Relaxed structures from a DFT study of interstitial O near the interface of amorphous Al2O3 on monolayer MoS2

They can include metastable forms and reference structures, such as a clean host or a free molecule. Learned potentials proposed many of the starting structures, and made any amorphous part.

A periodic cell (Al120H16Mo32O189S64), relaxed in HSE06+D3(BJ):
421
Lattice="12.6898 10.9897 0 -12.6898 10.9897 0 0 0 19.6064" pbc="T T T"
S 0.44 1.71 1.644
S -4.294 4.433 1.574
S -1.114 4.433 1.581
S 2.042 4.432 1.604
S -5.879 7.179 1.573
S -2.715 7.188 1.572
S 0.467 7.176 1.56
S 3.645 7.169 1.569
S 6.808 7.18 1.578
S -10.624 9.926 1.579
S -7.459 9.929 1.568
S -4.296 9.93 1.572
S -1.152 9.929 1.582
S 2.064 9.921 1.575
S 5.231 9.926 1.57
S 8.395 9.931 1.579
S -9.049 12.684 1.573
S -5.881 12.681 1.571
S -2.711 12.679 1.575
S 0.442 12.696 1.625
S 3.642 12.682 1.564
S 6.812 12.679 1.572
S 9.98 12.678 1.586
S -7.471 15.422 1.575
S -4.297 15.426 1.57
S -1.116 15.427 1.566
S 2.044 15.423 1.586
S 5.223 15.421 1.567
S -2.718 18.183 1.57
S 0.467 18.174 1.551
S 3.648 18.164 1.559
S -1.153 20.923 1.59
Mo -2.707 3.527 3.119
Mo 3.638 3.518 3.123
Mo -4.295 6.263 3.109
Mo -1.121 6.273 3.102
Mo 2.054 6.272 3.112
Mo 5.222 6.258 3.116
Mo -9.038 9 3.102
Mo -5.876 9.015 3.111
Mo -2.717 9.017 3.121
Mo 0.449 9.008 3.094
Mo 3.651 8.999 3.103
Mo 6.813 9.015 3.115
Mo 9.973 9.017 3.127
Mo -10.633 11.768 3.111
Mo -7.466 11.762 3.108
Mo -4.299 11.761 3.11
Mo -1.133 11.756 3.12
Mo 2.056 11.768 3.101
Mo 5.222 11.762 3.105
Mo 8.389 11.761 3.117
Mo 11.556 11.756 3.134
Mo -5.882 14.509 3.113
Mo -2.705 14.518 3.108
Mo 0.46 14.529 3.136
Mo 3.637 14.509 3.111
Mo 6.806 14.509 3.113
Mo 5.223 17.248 3.108
Mo -4.294 17.253 3.109
Mo -1.12 17.264 3.092
Mo 2.055 17.262 3.098
Mo 0.451 19.999 3.095
Mo 0.46 3.538 3.156
S -5.883 7.18 4.647
S -2.706 7.183 4.644
S 0.463 7.189 4.642
S -10.643 9.908 4.6
S -7.465 9.929 4.646
S 2.043 9.913 4.596
S 5.222 9.932 4.647
S -9.046 12.67 4.645
S -2.714 12.686 4.642
S 3.638 12.672 4.635
S -1.128 15.458 4.637
S -2.702 18.167 4.643
S 0.466 18.173 4.633
S 3.64 18.164 4.643
S 0.466 1.685 4.669
S -4.298 4.434 4.654
S -1.134 4.469 4.652
S 2.062 4.454 4.671
S 3.64 7.18 4.653
S 6.811 7.18 4.651
S -4.299 9.934 4.658
S -1.121 9.925 4.651
S 8.389 9.933 4.664
S -5.883 12.677 4.651
S 0.464 12.678 4.653
S 6.8 12.678 4.652
S 9.971 12.684 4.656
S -7.464 15.419 4.658
S -4.291 15.422 4.651
S 2.059 15.445 4.654
S 5.22 15.42 4.65
S -1.118 20.909 4.658
H 1.965 10.626 6.582
H -10.578 10.657 6.564
H -4.33 6.919 6.764
H -4.373 17.959 6.772
H -3.644 13.091 7.133
H 9.256 13.245 7.232
H 3.194 13.303 7.306
O 2.228 13.607 7.342
O -1.346 14.502 7.343
O 2.292 2.565 7.415
O -1.258 3.47 7.389
H -9.414 13.261 7.393
O -10.323 10.849 7.476
O 2.251 10.888 7.465
O -2.113 20.123 7.641
O -1.02 6.555 7.692
O -4.146 6.833 7.706
O -2.127 9.113 7.653
O -1.043 17.558 7.675
O -4.183 17.871 7.713
O -0.275 0.611 7.833
O -0.362 11.623 7.838
O -7.976 12.973 7.837
O 4.691 13.011 7.761
O 0.79 19.86 7.827
O 0.75 8.872 7.862
O -3.256 12.65 7.891
O 9.543 12.707 7.974
O -6.066 15.524 8.043
O 6.651 15.499 8.013
O 1.054 16.308 8.049
O 3.85 4.744 8.134
Al -0.663 4.88 8.128
O 1.091 5.309 8.085
O 3.852 15.738 8.083
Al -0.698 15.874 8.122
O 2.753 18.458 8.078
Al -2.446 7.524 8.183
Al -0.693 9.858 8.222
Al 1.321 12.297 8.221
Al -1.443 13.023 8.193
Al -2.452 18.532 8.171
Al -0.649 20.83 8.181
Al 1.403 1.234 8.257
Al -1.297 2.013 8.287
Al 0.784 7.123 8.304
O 2.722 7.55 8.325
Al -10.069 9.241 8.342
Al 0.777 18.11 8.275
O -8.04 9.814 8.374
O 4.51 9.878 8.418
Al -7.441 14.548 8.445
Al 5.236 14.568 8.393
Al 2.199 4.005 8.498
Al 2.501 9.361 8.47
Al 2.185 15.031 8.456
Al -5.552 6.027 8.602
O -7.047 7.087 8.562
O 5.595 7.117 8.577
Al -5.582 17.05 8.607
Al -7.538 11.528 8.744
Al 5.104 11.59 8.684
Al 3.969 17.377 8.697
Al 3.945 6.379 8.77
O 6.775 12.072 9.098
O -5.889 12.056 9.186
O 0.487 13.754 9.184
O 0.549 2.704 9.252
Al -7.076 8.68 9.363
Al 5.481 8.711 9.354
Al -4.162 12.391 9.417
Al 8.465 12.397 9.361
O -10.378 11.949 9.748
O 2.35 12.104 9.652
O -1.095 4.815 9.86
O -2.573 7.2 9.888
O -1.125 15.846 9.854
O -2.591 18.226 9.877
O 0.243 7.295 10
O -0.666 9.897 10.004
O -1.8 12.93 9.951
O 0.238 18.332 9.979
O -0.675 20.91 9.966
O -1.641 1.832 10.073
O -10.231 9.251 10.116
O 9.296 11.033 10.124
O 2.603 14.762 10.146
O 2.65 3.721 10.184
O -5.703 9.339 10.178
O 6.838 9.362 10.201
O 2.143 9.656 10.228
O -3.306 11.046 10.164
O -7.443 14.329 10.231
O 5.222 14.376 10.185
O -5.071 6.183 10.298
O -5.101 17.188 10.305
O 3.705 6.135 10.527
O -7.881 11.399 10.543
O 4.83 11.522 10.493
O 3.646 17.202 10.453
Al 1.596 13.38 10.636
O -4.668 13.573 10.638
O 8.017 13.563 10.612
Al 1.722 2.336 10.709
Al -0.888 3.304 10.728
Al -1.154 6.404 10.749
Al -0.924 14.299 10.677
Al -1.157 17.437 10.747
Al 11.048 11.151 10.754
Al -1.449 11.286 10.805
Al 6.168 12.925 10.848
O -7.874 8.504 10.916
O 4.622 8.561 10.878
Al 0.579 8.837 10.895
Al 3.089 11.139 10.942
Al -6.479 12.866 10.889
Al 0.597 19.874 10.936
Al -9.69 10.848 10.966
Al 4.016 4.434 11.128
Al -4.425 10.101 11.079
Al 8.161 10.101 11.057
Al 3.958 15.498 11.075
Al -3.739 7.155 11.31
Al -3.762 18.137 11.284
O 0.182 11.913 11.372
Al 3.357 18.677 11.507
O 0.352 0.689 11.557
Al 3.421 7.533 11.631
O -11.5 10.528 11.64
Al -7.048 9.962 11.713
Al 5.583 9.976 11.712
Al -5.865 5.646 11.764
O -3.487 8.84 11.842
O 9.14 8.856 11.782
O 0.481 14.243 11.822
Al -5.841 16.61 11.785
O 0.483 3.098 11.884
O -2.145 3.557 12.019
O -5.625 11.19 11.959
O 7.028 11.192 11.953
Al 8.827 14.128 12.044
O -2.139 14.533 12.025
O -2.426 6.245 12.1
O 1.764 7.908 12.113
O 2.608 12.682 12.127
Al -3.848 14.123 12.058
O -2.476 17.217 12.075
O 1.707 18.911 12.15
O -0.101 5.65 12.229
O 5.3 15.991 12.24
O -0.149 16.69 12.238
O 5.334 4.973 12.285
O -0.623 8.4 12.295
O -10.047 12.694 12.252
O -0.725 19.349 12.272
O 3.878 10.356 12.402
O -8.811 10.213 12.463
O -2.028 10.84 12.485
O 10.649 10.837 12.473
O -4.997 4.334 12.644
O 2.873 4.397 12.644
O -6.8 13.281 12.636
O 5.872 13.289 12.6
O 2.846 15.42 12.614
O -4.939 6.812 12.714
O 7.743 6.82 12.721
O -4.964 15.326 12.678
Al 0.756 12.552 12.896
Al -2.102 9.125 13.03
Al 10.505 9.107 12.977
Al 0.863 1.586 13.074
Al 1.007 4.417 13.118
Al -1.748 4.951 13.094
Al 0.471 7.146 13.106
O 6.194 9.06 13.141
Al 0.988 15.438 13.076
Al -1.748 15.945 13.069
Al 0.412 18.162 13.116
O -6.448 9.071 13.177
O -3.859 12.803 13.193
O 8.835 12.792 13.163
O 3.966 18.191 13.247
O 4.013 7.145 13.313
Al -5.594 12.267 13.617
Al 7.085 12.266 13.585
Al 3.195 13.734 13.587
Al 6.073 14.831 13.648
Al -2.359 12.051 13.685
Al 10.341 12.06 13.689
Al -9.444 13.741 13.657
Al -6.577 14.831 13.689
O 1.414 11.051 13.774
Al -9.502 10.896 13.884
Al 3.145 10.863 13.853
Al 3.355 16.665 13.948
Al 3.383 5.618 14.015
O -11.205 11.17 14.048
O -0.68 1.591 14.091
Al -4.586 5.74 14.074
O 1.555 5.889 14.13
Al 4.911 8.435 14.13
Al -7.822 8.469 14.089
O -0.685 12.554 14.063
O 1.471 13.87 14.111
Al -4.554 16.751 14.084
O 1.514 16.895 14.128
O 1.51 2.929 14.21
O -0.515 4.359 14.307
O -3.068 4.801 14.284
O -0.517 15.345 14.289
O -3.033 15.822 14.304
O 9.434 8.738 14.412
O 4.335 14.898 14.427
O 4.364 3.942 14.483
O -3.203 8.643 14.454
O -0.587 7.16 14.63
O 3.741 12.32 14.626
Al -5.252 9.175 14.72
Al 7.498 9.183 14.721
O -8.853 12.338 14.666
O -0.664 18.146 14.661
O -5.755 10.944 14.79
O 6.953 10.936 14.76
O -5.789 13.637 14.819
O 6.885 13.636 14.779
O -6.1 16.272 14.79
O 6.547 16.262 14.762
O 3.664 9.531 14.904
O -0.971 9.762 14.855
O -0.952 20.761 14.923
O -9.034 9.555 14.953
Al 0.257 10.968 15.075
Al -12.444 10.98 15.221
O -2.907 11.428 15.186
O 9.799 11.45 15.194
Al -0.141 2.873 15.433
O -6.707 8.272 15.441
Al -0.097 13.836 15.36
O 6.036 8.28 15.453
Al 0.065 16.638 15.633
Al 0.044 5.675 15.656
O -4.229 6.574 15.682
Al -2.579 7.167 15.714
O -4.183 17.597 15.683
Al -2.501 18.089 15.742
O 3.638 5.896 15.806
O 3.625 16.887 15.753
Al -0.152 8.397 15.947
Al -2.807 4.389 16.016
Al -2.668 9.806 15.984
Al 10.023 9.809 15.983
Al -2.762 15.341 16.019
Al -0.16 19.386 15.987
O -1.916 2.86 16.225
Al 4.442 4.378 16.249
O 1.145 9.648 16.162
O 0.499 12.3 16.236
O -1.884 13.81 16.202
Al 4.418 15.357 16.176
O 0.433 1.354 16.345
O 1.113 20.648 16.312
O -1.699 5.709 16.361
O -4.455 9.64 16.38
O 8.242 9.664 16.396
Al -8.585 12.469 16.423
Al 4.083 12.462 16.372
O 0.683 15.115 16.448
O -1.655 16.646 16.415
O 0.653 4.16 16.5
Al -5.612 5.536 16.549
Al -9.823 9.579 16.514
Al 2.877 9.559 16.474
Al 7.016 13.775 16.543
O 0.961 7.032 16.593
Al -5.619 11.039 16.622
Al 7.067 11.045 16.6
Al -5.646 13.774 16.58
Al -5.566 16.532 16.564
O 0.96 18.013 16.568
O -1.79 8.37 16.729
Al -2.827 12.388 16.652
Al 9.844 12.409 16.66
O -1.812 19.351 16.745
O 3.37 3.062 16.811
O -4.372 4.162 16.76
O 5.736 12.335 16.839
O 3.361 14.038 16.77
O -4.332 15.153 16.77
O -6.933 12.345 16.901
O -6.758 15.115 17.035
O 5.893 15.106 16.995
Al 2.633 6.655 17.091
Al -7.142 8.102 17.129
Al 5.582 8.111 17.141
O -4.511 12.449 17.118
O 8.154 12.461 17.102
Al 2.635 17.636 17.061
O -9.689 11.25 17.201
O 3.01 11.223 17.165
O -9.068 8.171 17.297
O 3.641 8.177 17.285
O -2.113 10.988 17.446
O 10.568 11.012 17.458
Al 1.978 3.871 17.606
O -6.385 6.681 17.618
O 6.341 6.69 17.626
Al 1.983 14.841 17.579
O -6.743 9.802 17.652
O 5.952 9.816 17.652
Al -11.327 11.832 17.726
Al 1.367 11.808 17.657
H -1.347 10.85 18.027
H 11.312 10.903 18.069
O 2.62 5.339 18.194
O 2.616 16.315 18.159
H 5.449 10.246 18.346
H -7.212 10.218 18.378
O 1.553 13.382 18.533
O 1.563 2.424 18.582
O 0.358 10.858 18.669
O -12.315 10.908 18.786
H 0.555 20.987 19.005
H 0.636 10.089 19.159
H 1.066 2.442 19.414
H 1.056 13.386 19.366

A periodic cell (Al120H16Mo32O189S64, charge -1, net moment 1 μB), relaxed in HSE06+D3(BJ):
421
Lattice="12.6898 10.9897 0 -12.6898 10.9897 0 0 0 19.6064" pbc="T T T"
S 0.447 7.146 1.538
S 0.448 18.14 1.544
S 0.426 1.676 1.623
S -4.317 4.402 1.557
S -1.134 4.4 1.557
S 2.023 4.394 1.58
S -5.903 7.149 1.565
S 3.629 7.136 1.55
S 6.792 7.146 1.566
S -2.739 7.158 1.556
S -10.644 9.892 1.566
S -7.483 9.895 1.562
S -4.319 9.899 1.564
S -1.175 9.899 1.57
S 2.046 9.89 1.562
S 5.214 9.893 1.556
S 8.378 9.895 1.565
S -9.069 12.649 1.559
S -5.9 12.648 1.562
S -2.731 12.647 1.568
S 3.623 12.65 1.555
S 6.791 12.647 1.557
S 9.962 12.644 1.566
S 0.42 12.664 1.621
S -7.487 15.388 1.561
S -4.314 15.392 1.562
S -1.135 15.393 1.561
S 2.023 15.39 1.581
S 5.2 15.391 1.559
S -2.735 18.149 1.562
S 3.626 18.134 1.556
S -1.171 20.885 1.579
Mo -2.726 3.495 3.096
Mo 0.44 3.506 3.133
Mo 3.617 3.485 3.106
Mo -4.316 6.231 3.096
Mo -1.141 6.24 3.08
Mo 2.034 6.237 3.088
Mo 5.204 6.225 3.102
Mo -9.061 8.97 3.099
Mo -5.898 8.983 3.103
Mo -2.738 8.984 3.109
Mo 0.428 8.975 3.077
Mo 3.632 8.966 3.088
Mo 6.794 8.982 3.102
Mo 9.955 8.984 3.117
Mo -10.653 11.734 3.097
Mo -7.487 11.73 3.098
Mo -4.319 11.729 3.103
Mo -1.155 11.723 3.114
Mo 2.037 11.735 3.091
Mo 5.204 11.728 3.092
Mo 8.371 11.728 3.1
Mo 11.539 11.724 3.115
Mo -5.901 14.476 3.104
Mo -2.724 14.484 3.102
Mo 0.44 14.496 3.131
Mo 3.617 14.475 3.103
Mo 6.787 14.476 3.099
Mo -4.313 17.221 3.101
Mo -1.139 17.23 3.087
Mo 2.034 17.229 3.093
Mo 5.202 17.217 3.102
Mo 0.433 19.968 3.085
S -4.314 4.4 4.638
S -1.153 4.437 4.627
S 2.039 4.423 4.649
S -5.899 7.147 4.638
S -2.723 7.147 4.628
S 3.618 7.144 4.635
S 6.791 7.148 4.639
S 0.444 7.153 4.62
S -10.667 9.88 4.594
S -7.485 9.899 4.64
S -4.318 9.901 4.649
S -1.139 9.888 4.64
S 2.023 9.876 4.581
S 5.203 9.897 4.633
S -9.068 12.639 4.631
S -5.904 12.645 4.642
S 0.446 12.643 4.647
S 3.622 12.636 4.625
S 6.784 12.644 4.637
S -2.734 12.651 4.639
S 9.955 12.654 4.633
S -7.487 15.387 4.644
S -4.312 15.39 4.643
S -1.149 15.424 4.633
S 2.04 15.411 4.647
S 5.203 15.385 4.642
S -2.722 18.136 4.636
S 0.447 18.143 4.627
S 3.618 18.133 4.64
S -1.137 20.881 4.646
S 0.445 1.655 4.65
S 8.37 9.903 4.651
H -10.705 10.626 6.581
H 1.989 10.584 6.563
H -4.342 6.962 6.774
H -4.368 17.969 6.797
H 9.132 13.203 7.153
H -3.461 13.287 7.248
O -1.298 3.531 7.342
H -9.446 13.322 7.322
H 3.259 13.316 7.286
O 2.289 13.606 7.313
O 2.277 2.629 7.354
O 2.305 10.87 7.429
O -1.331 14.531 7.364
O -10.395 10.892 7.455
O -1.024 6.584 7.697
O -4.162 6.882 7.717
O -2.122 9.139 7.658
O -1.04 17.569 7.669
O -4.176 17.886 7.738
O -2.123 20.129 7.67
O -0.32 0.648 7.845
O -0.313 11.623 7.849
O -7.943 13.029 7.795
O 4.739 13.021 7.759
O 0.762 19.883 7.84
O 0.761 8.893 7.866
O 9.487 12.711 7.894
O -3.149 12.721 7.956
O -6.049 15.557 8.045
O 6.63 15.554 8.02
O 3.851 4.779 8.136
Al -0.666 4.902 8.131
O 1.087 5.345 8.072
O 3.842 15.76 8.094
Al -0.686 15.9 8.141
O 1.073 16.329 8.051
Al 1.373 1.308 8.221
Al -1.377 2.061 8.214
Al -2.445 7.551 8.191
Al -0.683 9.875 8.227
Al 1.39 12.279 8.178
Al -2.446 18.537 8.202
Al -0.677 20.863 8.223
Al 0.782 7.145 8.309
O 2.735 7.569 8.322
Al -1.292 13.083 8.289
Al 0.764 18.13 8.277
O 2.737 18.559 8.304
O -8.109 9.906 8.426
O 4.555 9.894 8.425
Al -7.438 14.596 8.432
Al 5.241 14.588 8.402
Al 2.188 4.034 8.498
Al -10.173 9.367 8.465
Al 2.525 9.368 8.476
Al 2.178 15.014 8.455
Al -5.57 6.079 8.61
O -7.071 7.142 8.566
O 5.611 7.135 8.595
Al -5.569 17.072 8.642
Al -7.51 11.609 8.72
Al 5.159 11.602 8.694
Al 3.962 17.39 8.742
Al 3.955 6.407 8.786
O 6.824 12.083 9.124
O 0.521 13.727 9.096
O 0.53 2.778 9.171
O -5.845 12.098 9.166
Al -7.156 8.731 9.365
Al 5.52 8.732 9.37
Al -4.125 12.434 9.424
Al 8.536 12.421 9.386
O 2.376 12.089 9.637
O -10.302 12.11 9.661
O -1.111 4.856 9.859
O -2.585 7.231 9.895
O -1.106 15.851 9.88
O -2.588 18.186 9.895
O -1.754 1.953 9.97
O 0.245 7.321 10.006
O -0.664 9.903 10.011
O -1.729 12.958 10.048
O 0.195 18.309 9.954
O -0.644 20.905 10.003
O 9.37 11.07 10.128
O 2.589 14.728 10.147
O 2.624 3.753 10.184
O -5.794 9.367 10.233
O 6.877 9.381 10.223
O -10.528 9.672 10.21
O 2.167 9.654 10.232
O -3.303 11.069 10.173
O -7.435 14.372 10.22
O 5.234 14.355 10.187
O -5.094 6.207 10.309
O -5.102 17.207 10.344
O 3.702 6.161 10.54
O -7.819 11.519 10.526
O 4.859 11.526 10.5
O 3.743 17.122 10.49
Al 1.557 13.339 10.617
O 8.025 13.594 10.623
Al 1.601 2.366 10.658
Al -0.922 3.331 10.716
O -4.637 13.6 10.668
Al -1.158 6.434 10.758
Al -1.419 11.289 10.833
Al 11.273 11.301 10.803
Al -0.999 14.376 10.809
Al -1.155 17.434 10.798
O -8.031 8.563 10.88
O 4.65 8.572 10.887
Al 0.591 8.857 10.905
Al -9.568 11.126 10.945
Al 3.119 11.144 10.947
Al -6.457 12.926 10.88
Al 6.211 12.91 10.857
Al 0.594 19.806 10.88
Al 8.239 10.134 11.045
Al 4 4.449 11.123
Al -4.448 10.13 11.071
Al 3.973 15.417 11.089
Al -3.759 7.167 11.313
Al -3.75 18.161 11.318
O 0.226 0.933 11.377
O 0.248 11.866 11.38
Al 3.428 7.565 11.64
Al 3.44 18.51 11.596
Al -7.066 9.976 11.726
Al 5.629 9.985 11.715
O 0.489 3.261 11.836
Al -5.863 5.629 11.777
O -3.52 8.858 11.833
O 9.192 8.867 11.758
O 0.466 14.223 11.821
Al -5.84 16.639 11.831
O -2.15 3.581 12.033
O -5.622 11.187 11.988
O 7.064 11.208 11.958
O 1.766 18.818 11.961
O -2.447 6.271 12.103
O 1.768 7.94 12.131
O 2.618 12.665 12.127
Al 8.832 14.139 12.057
Al -3.848 14.155 12.115
O -2.162 14.632 12.119
O -2.456 17.274 12.13
O -0.125 5.711 12.244
O -10.071 12.663 12.161
O 5.33 4.985 12.299
O -0.626 8.422 12.306
O 5.313 15.954 12.262
O -0.121 16.716 12.287
O -0.627 19.404 12.304
O -8.805 10.336 12.419
O 3.905 10.357 12.408
O -2.021 10.837 12.496
O 10.659 10.877 12.451
O 2.883 4.389 12.647
O -6.778 13.298 12.632
O 5.873 13.29 12.61
O 2.857 15.377 12.62
O -4.984 4.343 12.672
O -4.959 6.818 12.724
O -4.968 15.348 12.719
O 7.757 6.839 12.765
Al 0.771 1.559 12.922
Al 0.786 12.513 12.912
Al -2.127 9.117 13.013
Al 10.546 9.16 12.99
Al 1.004 4.445 13.098
Al -1.744 4.983 13.093
Al 0.473 7.172 13.123
Al 0.977 15.412 13.093
O -6.503 9.047 13.168
O 6.206 9.075 13.153
O -3.845 12.804 13.213
O 8.821 12.819 13.189
Al -1.721 16.065 13.193
Al 0.533 18.221 13.177
O 4.022 7.149 13.316
O 3.983 18.129 13.302
Al -5.591 12.26 13.617
Al 7.082 12.273 13.6
Al -9.482 13.728 13.624
Al 3.202 13.709 13.591
Al -2.357 12.034 13.712
Al 10.313 12.055 13.681
Al -6.575 14.837 13.706
Al 6.073 14.829 13.665
O 1.435 11.016 13.793
O -11.286 11.063 13.841
Al 3.168 10.841 13.864
Al -9.549 10.874 13.862
O -0.701 1.58 14.05
Al 3.399 5.61 14.008
Al 3.35 16.593 14.001
O 1.473 2.885 14.132
Al -4.595 5.751 14.089
O 1.568 5.898 14.119
Al -7.832 8.443 14.129
Al 4.933 8.427 14.136
O -0.672 12.512 14.069
O 1.477 13.829 14.113
Al -4.531 16.787 14.143
O 1.526 16.803 14.167
O -0.514 4.371 14.299
O -3.055 4.851 14.3
O 9.335 8.907 14.338
O -0.518 15.285 14.328
O -3.209 8.634 14.445
O -3.034 15.818 14.384
O 4.361 3.912 14.479
O 4.326 14.886 14.456
O 1.238 19.273 14.51
O -0.592 7.149 14.648
O -8.936 12.323 14.642
O 3.75 12.304 14.642
Al -5.25 9.153 14.725
Al 7.507 9.219 14.698
O -0.918 17.91 14.683
O -5.756 10.921 14.779
O 6.926 10.958 14.781
O -5.793 13.625 14.826
O 6.872 13.642 14.799
O -6.083 16.279 14.825
O 6.54 16.264 14.78
O -0.982 20.735 14.796
O 3.68 9.513 14.917
O -9.018 9.574 14.937
O -0.972 9.744 14.896
Al 0.272 10.93 15.087
Al -12.509 11.005 15.088
O -2.921 11.391 15.195
O 9.809 11.45 15.198
Al -0.13 2.858 15.379
Al -0.097 13.786 15.374
O -6.705 8.251 15.452
O 6.056 8.266 15.454
Al 0.041 5.65 15.664
O -4.244 6.593 15.697
Al -2.573 7.132 15.715
Al 0.015 16.563 15.688
O -4.129 17.602 15.746
O 3.64 5.871 15.803
O 3.627 16.855 15.793
Al -0.11 19.385 15.797
Al 9.982 9.769 15.935
Al -2.404 17.941 15.881
Al -2.798 4.371 16.02
Al -0.156 8.372 15.974
Al -2.675 9.771 15.99
Al -2.779 15.266 16.08
O 0.427 1.338 16.242
O -1.916 2.846 16.205
Al 4.419 4.342 16.25
O 1.157 9.611 16.177
O 0.505 12.259 16.249
O -1.899 13.737 16.214
Al 4.425 15.333 16.213
O -1.695 5.688 16.385
O -4.469 9.616 16.383
O 8.222 9.672 16.422
Al -8.622 12.425 16.402
Al 4.089 12.438 16.39
O 0.659 4.126 16.468
Al -9.901 9.545 16.456
Al 2.889 9.52 16.484
O 0.685 15.049 16.474
O 1.019 20.823 16.461
Al -5.615 5.543 16.564
O 0.956 6.999 16.611
Al -5.642 11.01 16.616
Al 7.064 11.045 16.618
Al -5.676 13.746 16.59
Al 7.025 13.775 16.561
Al -5.568 16.511 16.598
O -1.651 16.5 16.61
O 0.91 17.973 16.567
O -1.804 8.338 16.742
Al -2.856 12.335 16.67
Al 9.853 12.393 16.662
O -1.767 19.356 16.676
O 3.362 3.02 16.791
O -4.368 4.171 16.763
O 3.372 14.014 16.805
O -4.357 15.112 16.812
O -6.96 12.315 16.871
O 5.739 12.335 16.872
O -6.779 15.095 17.044
O 5.904 15.102 17.026
Al 2.628 6.599 17.099
Al -7.18 8.093 17.133
Al 5.594 8.093 17.137
O -4.54 12.414 17.128
O 8.161 12.466 17.112
Al 2.594 17.608 17.058
O -9.68 11.194 17.172
O 3.019 11.189 17.177
O 3.639 8.131 17.292
O -9.118 8.154 17.257
O -2.145 10.944 17.474
O 10.567 10.996 17.453
Al 1.953 3.77 17.594
O -6.411 6.679 17.631
Al -11.412 11.625 17.602
Al 1.983 14.806 17.605
O 6.345 6.677 17.652
O -6.764 9.789 17.656
O 5.925 9.803 17.654
Al 1.374 11.768 17.667
H -1.362 10.815 18.033
H 11.284 10.902 18.092
O 2.603 5.254 18.172
O 2.575 16.301 18.177
H 5.415 10.223 18.349
H -7.331 10.254 18.274
O 1.516 2.274 18.483
O 1.565 13.337 18.553
O 0.352 10.821 18.672
H 0.297 20.925 18.836
O -12.351 10.89 18.866
H 0.625 10.044 19.152
H 1.027 2.265 19.318
H 1.044 13.339 19.371
